First-principles data

1. trigonal In₄Mg₇Sn (No. 164), neutral V_{In} center (site 1 of 2), 48-atom host supercell, chemical potentials taken from the elemental phases: LDA (remark: doubtful: it includes the strain energy of another functional's geometry) ΔEf 1.19 eV
2. SrPtIn (P213), (001) surface, 3.5 Å film: r2SCAN work function Φ 3.64 eV
3. orthorhombic GaMgNO (No. 29): SOGGA calculated minimum direct energy gap 2.046 eV
4. monoclinic Ga₄Pd₈Y (No. 12): r2SCAN a 10.26 angstrom, unit cell dimension b 8.783 angstrom, c lattice constant 5.304 angstrom